Simulation summary

## Zr$_{2}$PtS$_{4}$Se$_{2}$ (#12)
DFT-r2SCAN results
remark: doubtful
electron band mass: 0.41 m0

## KMg$_{4}$SbBi$_{2}$ (#123)
DFT-PBEsol results
remark: doubtful
electron band mass: 0.11 m0

## TiSi3C4 (Pmm2)
r2SCAN+D3(BJ)-ATM results
electron band mass: 0.47 m0

## AuCuHgSiS$_{4}$ (#82)
DFT-HSE06 results
electron band mass: 0.18 m0

## FrBrCl (C2/m)
DFT-PBEsol results
electron band mass: 1.04 m0

## Ca2Zn3SSe4 (R3m)
DFT-r2SCAN results
electron band mass: 0.19 m0

## AuSeCl (#2)
r2SCAN+rVV10 results
electron band mass: 0.29 m0

## half-Heusler TiIrAs
OFR2 results
electron band mass: 0.23 m0